Simulation summary

r²SCAN+rVV10 gives the reaction Zr(NMe2)4 → C8H23N4Zr* + H* (by C-H scission; Zr(NMe2)4 = tetrakis(dimethylamido)zirconium) on bare Ru(0001) surface (1.01 nm² cell) (remark: crowded by its periodic images) a Bader charge of the reacting Ru atom at the transition state of 0.04 e, a Bader charge of the reacting C atom at the transition state of 0.23 e and a Bader charge of the reacting H atom at the transition state of -0.04 e.